Computed values

| formula | symmetry | system | method | result | experimental value |
|---|---|---|---|---|---|
| GaIn₂Sb₃ | I-4m2, tetragonal | - | DFT (PBEsol) | a-axis lattice constant 4.528 angstrom; unit-cell parameter c 19.09 angstrom; crystal density 5.641 g/cc; average nearest-neighbour interatomic distance 2.747 angstrom; minimum nearest-neighbour distance 2.689 angstrom | - |
| beta-SiC | - | - | rSCAN | Debye characteristic temperature from elastic data 1199 K | Debye temperature 1200 K (3C, 300 K) |
| stishovite (SiO₂) | - | (001) face, film thickness 6.7 Å | MACE-MPA-0 (machine-learned potential) | E_surf 2.70 J m⁻² | SiO2 (amorphous, fused silica): mean surface energy 0.3 J/m² (approximate, solid-vapour) |
| NaKTe | Pnma, orthorhombic | (001) face, film thickness 18.8 Å | DFT (PBEsol) | IP 3.59 eV | - |
| BiSb₅Te₉ | Cm, monoclinic | isolated sheet, 1 monolayer | PBE+D3(BJ) | average electron effective mass 0.10 m₀ | - |
| AlZr₂N | P6₃/mmc, hexagonal | (10-10) face, film thickness 11.2 Å | PET-OMAD-S (machine-learned potential) | E_surf 2.15 J m⁻² | - |
| Cu3SbSe4 | I-42m | (100) surface, 8.4 Å film | PET-OMat-S (machine-learned potential) | E_surf 0.50 J m⁻² | - |
| 3R-Nb₂CS₂ | - | - | DFT-LDA | average DOS within approximately ±0.4 eV of the Fermi level 0.303 states/eV per atom | - |